DFT results

- cubic perovskite BaZrO3, strained +0.75% in shear between [001] and [110]: rigid-ion Morse (force field) E_strained − E_unstrained 0.215 meV per atom, shear stress 0.621 GPa
- La2CoO4 (I4/mmm), -2.4% biaxial strain in the (001) plane: SevenNet-l3i5 (machine-learned potential) E_strained − E_unstrained 7.791 meV per atom, mean in-plane stress σ∥ (positive = tensile) -3.451 GPa
- Zr4Co7Ge6 (Im-3m, #229), uniaxial strain ε = +1.5% along [001]: MACE-MPA-0 (machine-learned potential) E_strained − E_unstrained 2.112 meV per atom, uniaxial normal stress (compression negative) 3.088 GPa
- Na2TaNbO6 (R-3, #148), uniaxial strain ε = -1% along [0001]: PBE E_strained − E_unstrained 0.916 meV per atom, uniaxial normal stress (compression negative) -2.112 GPa
- beta-SnSe, (010)-plane biaxial strain: +1.5%: LDA E_strained − E_unstrained 4.724 meV per atom, mean in-plane stress σ∥ (positive = tensile) 1.971 GPa
- BaSrTi2O6 (P4/mmm, #123), (001)-plane biaxial strain: +0.75%: LDA E_strained − E_unstrained 1.477 meV per atom, mean in-plane stress σ∥ (positive = tensile) 2.919 GPa
- In2AlP2Sb (Imm2, #44), (001)-plane biaxial strain: -2%: PBEsol E_strained − E_unstrained 6.421 meV per atom, mean in-plane stress σ∥ (positive = tensile) -1.864 GPa
- LiAgP2S6 (C2, #5), (010)-plane biaxial strain: -1.5%: PBEsol E_strained − E_unstrained 1.482 meV per atom, mean in-plane stress σ∥ (positive = tensile) -0.692 GPa
- Hf2ZrSe6 (P-3m1, #164), ε_biax = +1.6% in the (0001) plane, all other strains zero: SevenNet-0+D3(BJ) (machine-learned potential) E_strained − E_unstrained 4.778 meV per atom, mean in-plane stress σ∥ (positive = tensile) 1.931 GPa
- TaNb3As2P2 (Cm, #8), (001)-plane biaxial strain: +2%: PET-OMat-S (machine-learned potential) E_strained − E_unstrained 11.09 meV per atom, mean in-plane stress σ∥ (positive = tensile) 5.055 GPa
- AgAl3 (Cmmm, #65), uniaxial strain ε = -0.8% along [010]: EAM (force field) E_strained − E_unstrained 0.199 meV per atom, uniaxial normal stress (compression negative) -0.484 GPa
- beta-Si3N4, (0001)-plane biaxial strain: -0.8%: r2SCAN E_strained − E_unstrained 2.477 meV per atom, mean in-plane stress σ∥ (positive = tensile) -4.805 GPa